formula; symmetry; theory; incompressibility [GPa]
tetragonal Sr8Be2GeSi5B4O28; P-4; r2SCAN meta-GGA; 125
trigonal Sc3MgZr4VTc15; P3m1; GGA-PBEsol; 212
triclinic Ca2Bi2TiTa2O12; P1; r2SCAN meta-GGA; 101
orthorhombic Ti2NiAl4Si; Pmmm; GGA-PBEsol; 129
Sr3UO6; P21/c; r2SCAN+U; 102
Sr3NiO4; Pmmm; r2SCAN+U; 109
orthorhombic SiSe; Cmc21; r2SCAN+D4; 28
orthorhombic BaBe8As2P4; Immm; r2SCAN+rVV10; 83
monoclinic Gd2ReMnB4; P21/m; r2SCAN meta-GGA; 149
monoclinic Ca4SnTe5; C2/m; r2SCAN+rVV10; 42
orthorhombic Cs2MgTe2; Ibam; r2SCAN+rVV10; 17
triclinic KW2SbO8; P-1; r2SCAN meta-GGA; 25
cubic LiTaIrAl; F-43m; r2SCAN meta-GGA; 191
La7Te8; Fm-3m; r2SCAN+rVV10; 51
hexagonal Zr5Si3B; P63/mcm; r2SCAN meta-GGA; 141
orthorhombic KCuTe4; P212121; r2SCAN meta-GGA; 17
monoclinic YOF; C2/c; r2SCAN meta-GGA; 123
trigonal SbAsTe2Se; P3m1; r2SCAN+rVV10; 34
perovskite LuMnO3; -; r2SCAN+U; 182
trigonal Ce2Dy6Lu4Pt3Al2Sn7O42; P-3m1; r2SCAN meta-GGA; 198
Hf3Ta2Si3B; P63/mcm; r2SCAN meta-GGA; 190
orthorhombic Rb3Ba4AgHf2Zr2Nb4O24; Cmm2; r2SCAN meta-GGA; 171
hexagonal Hf3BeB5; P-62m; r2SCAN meta-GGA; 233
monoclinic K2TlZn6Sc3O12; C2/m; r2SCAN meta-GGA; 124